Simulation summary

Mo2Co3RhCu2 (C222) / DFT (r2SCAN) / compression modulus 258 GPa
Ta₄CoP (P4/mcc), C_{P}, substituted fraction x = 1/4 / DFT (PBEsol) / energy of substitution 2.54 eV